DFT results

* hexagonal ZnSe in P6₃mc, no. 186, on the lattice of ZnS: DFT (PBE) G_VRH 22.85 GPa, Young's modulus (Voigt–Reuss–Hill average) 64.10 GPa, elastic stiffness c11 140.4 GPa, elastic stiffness c12 99.55 GPa, elastic stiffness c13 83.91 GPa; vs experimental value: unstrained ZnSe (F-43m): shear modulus 29.1 GPa, Young's modulus 70.3 GPa (polycrystal, CVD)
* cubic perovskite ZrPbO₃: DFT (PBE) G_VRH 77.92 GPa, Young's modulus (Voigt–Reuss–Hill average) 200.5 GPa, elastic stiffness c12 87.31 GPa, elastic stiffness c44 64.29 GPa, polycrystalline transverse sound velocity 3.154 km/s; vs experimental value: C44 62.6 GPa (cubic perovskite, single crystal, paraelectric phase, close to the antiferroelectric transition temperature, Brillouin light scattering)